Calculated properties

formula & space group & theory & remark & heat of formation [eV atom⁻¹] \\
\hline
GaPtV & P6$_3$/mmc, No. 194 & DFT-r2SCAN & not the ground state; doubtful & -0.51 \\
Si5C2Ge3 & R3m & DFT (LDA) & - & 0.36 \\
ScRh2CuB & P4/mmm & DFT-r2SCAN & - & -0.60 \\
Ti$_2$Ta$_2$C$_3$ & R3m, No. 160 & r²SCAN+rVV10 & - & -0.80 \\
Pd$_2$Ta & Cmcm, No. 63 & MACE-MPA-0 (machine-learned potential) & doubtful & -0.47 \\
CdMgSSe & Pmm2, No. 25 & vdW-DF3-opt1 & - & -1.05 \\
ordered Ga$_{0.5}$Al$_{0.5}$N & C2/m, No. 12 & DFT (LDA) & - & -1.02 \\
AuSr$_2$As & R3m, No. 160 & vdW-DF3-opt1 & - & -0.91 \\
ZnNi$_5$Se & P4/mmm, No. 123 & DFT-r2SCAN & - & -0.11 \\
YTeF & P6$_3$mc, No. 186 & DFT-PBEsol & - & -2.45 \\
Pb4S3Te & C2/m & DFT (LDA) & - & -0.65 \\
Sn2Ge9Si & P3m1 & N12 & - & 0.06 \\
Y$_4$CNS$_2$ & P2/m, No. 10 & DFT-HSE06 & - & -1.79 \\
Pt$_3$SnTe$_8$ & C2/m, No. 12 & OFR2 & doubtful: it includes the strain energy of another functional's geometry & -0.35 \\
Sc$_2$CuLiS$_4$ & I$\bar{4}$2m, No. 121 & SevenNet-0 (machine-learned potential) & - & -1.37 \\
V$_3$HfC$_4$ & Pm$\bar{3}$m, No. 221 & DFT (LDA) & - & -0.48 \\